ordered Mg$_{0.8}$Zn$_{0.2}$ in I4/m / r²SCAN / density ρ: 2.63 g/cm³
Sr$_2$PtAlO$_6$ in R-3m / r²SCAN / density ρ: 6.70 g/cm³